1. β-Si3N4 (P63/m), Mn on Si's site, in its lowest form at each charge: DD-r2SCAN (remark: the supercell may bias an open shell's anisotropy; not checked against measurements) slope of the defect formation energy versus biaxial strain in the (001) plane (tensile positive) for charge state 0 -20 meV/%, strain derivative of the defect formation energy for uniaxial stress along [100] (tensile strain positive), charge state 0, minimum over defect orientations -17 meV/%, highest slope of formation energy vs. tensile strain among defect orientations, uniaxial stress along [100], charge 0 0 meV/%
2. hexagonal La2O3, nickel-on-lanthanum substitution, lowest-energy structure taken separately for each charge: DD-r2SCAN (remark: the supercell may bias an open shell's anisotropy; not checked against measurements) dE_f/dε_∥ ((001) biaxial strain, tension positive, charge state -2, EF = E_VBM) -125 meV/%, minimum ∂E_form/∂ε over orientations, uniaxial tension along [100] with lateral relaxation, charge state -2, Fermi level at Ev -40 meV/%, max. dE_f/dε over orientations (uniaxial stress ∥ [100], tensile ε > 0, q = -2, EF = E_VBM) -12 meV/%
3. monoclinic HfO2 (P21/c), silver-on-hafnium substitution, lowest-energy structure taken separately for each charge: HSE (remark: the supercell may bias an open shell's anisotropy; not checked against measurements) dE_f/dε_∥ ((001) biaxial strain, tension positive, charge state -2, EF = E_VBM) -239 meV/%, rate of change of formation energy with axial tensile strain, stress applied along [100] only, charge -2, electron chemical potential at the valence band maximum -97 meV/%
4. sinoite (Si2N2O), aluminum-on-silicon substitution, lowest-energy structure taken separately for each charge: HSE (remark: the supercell may bias an open shell's anisotropy; not checked against measurements) dE_f/dε_∥ ((001) biaxial strain, tension positive, charge state +1, EF = E_VBM) -60 meV/%, rate of change of formation energy with axial tensile strain, stress applied along [100] only, charge +1, electron chemical potential at the valence band maximum -29 meV/%
5. beta-Ga2O3 (C2/m), chromium-on-gallium substitution, lowest-energy structure taken separately for each charge: HSE (remark: the supercell may bias an open shell's anisotropy; not checked against measurements) slope of the defect formation energy versus biaxial strain in the (001) plane (tensile positive) for charge state 0 -2 meV/%, formation energy change per unit tensile strain under [100] uniaxial stress, defect charge 0 -1 meV/%
6. InGaZnO4 (P2/m), Li on Zn's site next to W on In's site, with its cations ordered, in its lowest form at each charge: HSE (remark: the supercell may bias an open shell's anisotropy; not checked against measurements) dE_f/dε_∥ ((001) biaxial strain, tension positive, charge state +1, EF = E_VBM) 132 meV/%, rate of change of formation energy with axial tensile strain, stress applied along [100] only, charge +1, electron chemical potential at the valence band maximum 26 meV/%
7. diamond cubic Si (Fd-3m), interstitial Mg, in its lowest form at each charge: r²SCAN (remark: unreliable, as a carrier is only weakly bound) slope of the defect formation energy versus biaxial strain in the (001) plane (tensile positive) for charge state 0 -77 meV/%, formation energy change per unit tensile strain under [110] uniaxial stress, defect charge 0 -36 meV/%
8. α-quartz SiO2 (P3221), lead-on-silicon substitution, lowest-energy structure taken separately for each charge: HSE (remark: the supercell may bias an open shell's anisotropy; not checked against measurements) dE_f/dε_∥ ((001) biaxial strain, tension positive, charge state -1, EF = E_VBM) -112 meV/%, minimum ∂E_form/∂ε over orientations, uniaxial tension along [100] with lateral relaxation, charge state -1, Fermi level at Ev -81 meV/%, max. dE_f/dε over orientations (uniaxial stress ∥ [100], tensile ε > 0, q = -1, EF = E_VBM) -6 meV/%
9. alpha-Al2O3, copper-on-aluminum substitution, lowest-energy structure taken separately for each charge: DD-r2SCAN (remark: the supercell may bias an open shell's anisotropy; not checked against measurements) dE_f/dε_∥ ((001) biaxial strain, tension positive, charge state -1, EF = E_VBM) -234 meV/%, minimum ∂E_form/∂ε over orientations, uniaxial tension along [100] with lateral relaxation, charge state -1, Fermi level at Ev -104 meV/%, max. dE_f/dε over orientations (uniaxial stress ∥ [100], tensile ε > 0, q = -1, EF = E_VBM) -61 meV/%
10. ZrSiO4 (I41/amd), yttrium-on-zirconium substitution, lowest-energy structure taken separately for each charge: DD-r2SCAN (remark: the supercell may bias an open shell's anisotropy; not checked against measurements) slope of the defect formation energy versus biaxial strain in the (001) plane (tensile positive) for charge state 0 -148 meV/%, strain derivative of the defect formation energy for uniaxial stress along [100] (tensile strain positive), charge state 0, minimum over defect orientations -75 meV/%, highest slope of formation energy vs. tensile strain among defect orientations, uniaxial stress along [100], charge 0 -66 meV/%
11. anatase TiO2 (I41/amd), titanium vacancy, lowest-energy structure taken separately for each charge: HSE (remark: a doubtful state; the supercell may bias an open shell's anisotropy; not checked against measurements) slope of the defect formation energy versus biaxial strain in the (001) plane (tensile positive) for charge state 0 -49 meV/%, strain derivative of the defect formation energy for uniaxial stress along [100] (tensile strain positive), charge state 0, minimum over defect orientations -31 meV/%, highest slope of formation energy vs. tensile strain among defect orientations, uniaxial stress along [100], charge 0 -8 meV/%
12. zircon-type HfSiO4, copper-on-hafnium substitution, lowest-energy structure taken separately for each charge: r²SCAN (remark: the supercell may bias an open shell's anisotropy; not checked against measurements) dE_f/dε_∥ ((001) biaxial strain, tension positive, charge state -2, EF = E_VBM) 90 meV/%, minimum ∂E_form/∂ε over orientations, uniaxial tension along [100] with lateral relaxation, charge state -2, Fermi level at Ev 28 meV/%, max. dE_f/dε over orientations (uniaxial stress ∥ [100], tensile ε > 0, q = -2, EF = E_VBM) 58 meV/%